r²SCAN+rVV10 gives rutile TiO₂ (epitaxial (110) film, 25% of the misfit to IrO₂ accommodated elastically, space group P42/mnm, undistorted rutile axes with a ≤ b) (remark: not checked against measurements; its symmetry isn't settled; one mode may be slightly unstable) a lattice constant a of 4.556 Å, a lattice constant b of 4.556 Å, a lattice constant c of 3.003 Å and a volume per formula unit of 31.17 Å³.
rev-vdW-DF2 predicts that RuO(tmm) adsorbed on Ru(10-11) (tmm: trimethylenemethane) has a shortest bond from adsorbate Ru to surface Ru of 2.47 Å, a shortest bond from adsorbate C to surface Ru of 2.13 Å, a shortest bond from adsorbate O to surface Ru of 2.04 Å, a Ru-C bond length within the adsorbate of 2.08 Å, a longest C-C bond length within the adsorbate of 1.48 Å and a Ru-O bond length within the adsorbate of 1.98 Å.
DFT-r2SCAN gives germanium-doped InP (F-43m) with a dopant concentration of 7.3×10²⁰ atoms/cm³ (3.7% of the phosphorus replaced) (ordered neutral dopants, undoped-host lattice (r2SCAN+rVV10), site sym. -43m) (remark: not checked against measurements) a mean nearest-neighbor distance of Ge of 2.572 Å, a displacement of Ge from the lattice site of 0.00 Å and a mean nearest-neighbor distance of the replaced atom in the undoped host of 2.549 Å.
r²SCAN on r²SCAN+rVV10 geometries gives a Zr atom (bonded to 3 N and 5 C, and to N of the surface) of intact adsorbed ZrCp(NMe2)3 on amorphous Si3N4 with 4.3 NH2 and 4.3 NH per nm² (coverage 0.86 per nm²) (remark: one small patch, and a learned potential made the glass; the surface is metastable, as it has a lower form; partly dissociated, with a bond stretched by over 18%; a bond of the surface opens) a Bader charge of Zr (ground state) of 2.29 e, a Bader charge of Zr (with the core hole, counting its charge) of 2.15 e and an adsorbate's gain of Bader electrons with the core hole (which overstates the charge transfer) of 0.20.